compound	symmetry	case	method	remark	result
RhFeNi2O6	R3, No. 146	Fe_Rh[0] defect, 40-atom host supercell	r2SCAN	-	net spin moment of the cell 33 μB; largest spin moment on one atom 3.964 μB
high-pressure clinoenstatite (magnesium metasilicate)	-	Sb_Si defect, on 1 of 12 sublattice sites	LAK	doubtful: it includes the strain energy of another functional's geometry	substitution energy 6.56 eV
CaAu4Al8Si	P4mm, No. 99	Pt_Au defect (site 4 of 4), on 1 of 8 sublattice sites	r2SCAN	-	substitution energy -1.16 eV
Hf5Fe4Ga	P4/mmm, No. 123	-	PET-OMat-S (machine-learned potential)	-	bulk modulus 146 GPa
Cu3NbSeTe3	R3m, No. 160	Bi_Se defect, on 1 of 4 sublattice sites	r2SCAN+rVV10	doubtful: it includes the strain energy of another functional's geometry	substitution energy 2.36 eV
Ni5Ge	-	(100) film, thickness ≈ 11 Å	HSE06	doubtful	work function 3.80 eV
TiCr3Te8	R-3m	sheet, 2 layers	rev-vdW-DF2	-	magnetic moment 0.61 μB per atom
RhPt5In2	Pbam, No. 55	Au_Rh defect, on 1 of 4 sublattice sites	r2SCAN+rVV10	-	density of states within about 0.4 eV of the Fermi level 0.700 states/eV per atom